Simulation summary

Formula & Symmetry & Functional & Remark & Result \\
\hline
P$\bar{4}$m2 Ga$_2$AsP(112) [zincblende (110)]/Cmc2$_1$ Cs$_2$S$_3$(010) interface, coincidence cell 2 & - & r2SCAN+rVV10 with HSE06 band edges & - & valence offset (film less substrate) -0.537 eV; conduction offset (film less substrate) -1.19 eV \\
Pnma BaBr$_2$(001)/Immm Rb$_2$PtS$_2$(011) interface, coincidence cell 2 & - & r2SCAN+rVV10 with HSE06 band edges & - & valence offset (film less substrate) -2.48 eV; conduction offset (film less substrate) 0.302 eV \\
monolayer HfNI stacked on monolayer ZrNCl & - & r2SCAN+rVV10 & - & binding energy 13.9 meV/Å²; spacing 3.56 Å; interface dipole 0.0367 eV \\
Fm-3m NaF(100) on C2/c BiVO4(010) & - & r2SCAN+rVV10 with HSE06 band edges & - & valence offset (film less substrate) -2.06 eV; conduction offset (film less substrate) 3.63 eV \\
P4/nmm BiOF(001) on Fd-3m Si(110), fit 4 & - & r2SCAN+rVV10 & - & work of separation 0.787 J/m²; shortest distance across 1.69 Å; interface dipole -1.15 eV \\
R$\bar{3}$ ZnPtF$_6$(01$\bar{1}$2)/Cm ScAl$_3$N$_4$(010) [wurtzite (11-20)] interface & - & r2SCAN+rVV10 with HSE06 band edges & - & valence offset (film less substrate) -1.01 eV; conduction offset (film less substrate) -1.78 eV \\
Immm RbO(001) on an Ia$\bar{3}$ Lu$_2$O$_3$(110) substrate & - & r2SCAN+rVV10 & - & work of separation 0.745 J/m²; shortest distance across 2.23 Å; interface dipole -2.82 eV \\
I4/mcm Ba3SiO5(001) on Fm-3m SrO(100) & - & r2SCAN+rVV10 & - & work of separation 0.585 J/m²; shortest distance across 2.42 Å; interface dipole -0.582 eV \\
Co$_3$Sc gate electrode on a-ZrO$_2$ & - & r2SCAN & a learned potential made the glass & work function of the parted electrode 3.38 eV; unrelaxed work of separation 3.48 J/m² \\
Al$_{0.5}$In$_{0.5}$As/Al$_{0.3125}$In$_{0.6875}$As heterojunction, coherently strained to (110)-oriented InP & - & HSE06 with spin–orbit coupling & - & electron barrier from the first layer into the second -0.216 eV; hole barrier from the first layer into the second -0.180 eV; theoretical first layer's gap 1.42 eV; theoretical second layer's gap 1.02 eV \\
C2/m CuAl(001) on an Ibam SiSe$_2$(010) substrate & - & r2SCAN+rVV10 & this method failed a lab check: work of separation & work of separation 0.614 J/m² \\
Ga$_{0.6875}$Al$_{0.3125}$As/Al$_{0.125}$Ga$_{0.875}$As$_{0.8125}$P$_{0.1875}$ heterojunction, coherently strained to (001)-oriented GaAs & - & HSE06 with spin–orbit coupling & - & electron barrier from the first layer into the second -0.0781 eV; hole barrier from the first layer into the second -0.0438 eV; theoretical first layer's gap 1.72 eV; theoretical second layer's gap 1.60 eV \\
Co(0001) on top of Ga$_2$O$_3$(0001) (corundum type) & - & r2SCAN+rVV10 with HSE06 band edges & - & electron barrier 2.12 eV \\
In$_{0.125}$Ga$_{0.875}$As$_{0.5625}$P$_{0.4375}$/Ga$_{0.8125}$Al$_{0.1875}$As heterojunction, coherently strained to (001)-oriented GaAs & - & HSE06 with spin–orbit coupling & - & electron barrier from the first layer into the second 0.0158 eV; hole barrier from the first layer into the second -0.0410 eV; theoretical first layer's gap 1.56 eV; theoretical second layer's gap 1.53 eV \\
Fm$\bar{3}$m Pb(100) on a P2$_1$/c As$_2$S$_3$(010) substrate & - & r2SCAN+rVV10 & this method failed a lab check: work of separation & work of separation 0.400 J/m² \\
Pnma NaMgF3(001) on P-3m1 CaMg2Bi2(10-11) & - & r2SCAN+rVV10 with HSE06 band edges & - & valence offset (film less substrate) -7.96 eV; conduction offset (film less substrate) 1.08 eV \\
P6$_3$mc AlN(10$\bar{1}$0)/P6$_3$/mmc MgMoN$_2$(10$\bar{1}$0) interface & - & r2SCAN+rVV10 with HSE06 band edges & - & valence offset (film less substrate) -3.50 eV; conduction offset (film less substrate) 0.863 eV \\
InSe monolayer in contact with Pt(111) & - & r2SCAN+rVV10 with HSE06 band edges & this method failed a lab check: a barrier's change between two contacts, against spectra & electron barrier 0.645 eV; hole barrier 1.77 eV \\
HfSi2 on InGaAs2(001) & - & r2SCAN with HSE06 band edges & this method failed a lab check: a barrier's change between two contacts on one III–V crystal; this method failed a lab check: a barrier's change between two nitrides or other such compounds on Si or Ge & electron barrier -0.153 eV; hole barrier 0.672 eV \\
P2/c ScTaO$_4$(010) on a R$\bar{3}$c AlF$_3$(01$\bar{1}$2) substrate & - & r2SCAN+rVV10 & - & work of separation 1.05 J/m²; shortest distance across 2.00 Å; interface dipole -3.28 eV \\
P2$_1$/c XeF$_4$(10$\bar{2}$) on a Fd$\bar{3}$m Ge(110) substrate & - & r2SCAN+rVV10 & - & work of separation 3.17 J/m²; shortest distance across 1.73 Å; interface dipole 2.34 eV \\
film of P3$_1$21 IrGe$_4$(10$\bar{1}$0) on Fm$\bar{3}$m MgO(100) & - & r2SCAN+rVV10 with HSE06 band edges & this method failed a lab check: a barrier's change between two metals on one substrate & electron barrier 3.79 eV; hole barrier 2.90 eV \\
MoS$_2$ monolayer in contact with ZrTe$_2$ & - & r2SCAN+rVV10 with HSE06 band edges & this method failed a lab check: a barrier's change between two contacts, against spectra & electron barrier 0.816 eV; hole barrier 1.26 eV \\
I-42m Cu2CdGeSe4(001) on P63/mmc WSe2(0001) & - & r2SCAN+rVV10 & - & work of separation 0.332 J/m²; shortest distance across 2.65 Å; interface dipole 0.355 eV \\
Ge$_{0.875}$Si$_{0.125}$/Ge$_{0.5625}$Si$_{0.4375}$ heterojunction, coherently strained to (001)-oriented Si & - & HSE06 with spin–orbit coupling & - & electron barrier from the first layer into the second -0.132 eV; hole barrier from the first layer into the second 0.331 eV; theoretical first layer's gap 0.534 eV; theoretical second layer's gap 0.733 eV \\
film of P6$_3$/mmc C(0001) on Fm$\bar{3}$m LiI(100) & - & r2SCAN+rVV10 with HSE06 band edges & this method failed a lab check: a barrier's change between two metals on one substrate & electron barrier 3.22 eV; hole barrier 1.75 eV \\
P4/mmm NbIr(101) on a R$\bar{3}$c Ga$_2$O$_3$(01$\bar{1}$2) substrate, coincidence cell 2 & - & r2SCAN+rVV10 & this method failed a lab check: work of separation & work of separation 2.32 J/m² \\
InP$_{0.0625}$As$_{0.9375}$/Al$_{0.8125}$In$_{0.1875}$As heterojunction, coherently strained to (001)-oriented InP & - & HSE06 with spin–orbit coupling & - & electron barrier from the first layer into the second 0.914 eV; hole barrier from the first layer into the second 0.451 eV; theoretical first layer's gap 0.388 eV; theoretical second layer's gap 1.75 eV \\
Pnnm PtO$_2$(110)/I$\bar{4}$2m Cu$_2$CdSnTe$_4$(001) interface & - & r2SCAN+rVV10 with HSE06 band edges & - & valence offset (film less substrate) -0.910 eV; conduction offset (film less substrate) 0.691 eV \\
antimonene monolayer in contact with Tl(0001) & - & r2SCAN+rVV10 with HSE06 band edges & this method failed a lab check: a barrier's change between two contacts, against spectra & electron barrier 0.535 eV; hole barrier 0.935 eV \\
monolayer ZrS$_3$ stacked on monolayer WSeS & - & r2SCAN+rVV10 with HSE06 band edges & - & electron barrier from the lower sheet into the upper -0.550 eV \\
monoclinic Pd$_7$Au$_3$ & C2/m & r2SCAN & the magnetic order is undecided & largest atomic moment 0.21 μB; magnetisation 0.09 T; size of the spin polarisation at Fermi level 30 %; lead of parallel spins over the best other order 1 meV per magnetic atom \\